r2SCAN meta-GGA run on Ba2Zr10Sb2N5 (space group I-4m2) finished: E_f = -1.31 eV atom⁻¹
r2SCANh run on monoclinic Bi4Ge5O14(CO4) (space group No. 6) finished: E_f = -1.55 eV atom⁻¹